Simulation summary

formula & space group & method & remark & formation enthalpy [eV per atom] & measured \\
\hline
In6GaAs7 & R3m & SCAN & doubtful: it includes the strain energy of another functional's geometry & -0.3 & - \\
MoReS3Te & P3m1 & PBE+D3(BJ) & - & -0.6 & - \\
Y₂O₃ & P2₁/m & r2SCAN+rVV10 & doubtful: it includes the strain energy of another functional's geometry & -3.9 & Y2O3 (Ia-3): formation enthalpy -1906.7 kJ/mol, or -3.9523 eV/atom \\
Cr₂BiTlO₆ & Pmm2 & DFT-PBEsol & - & -1.5 & - \\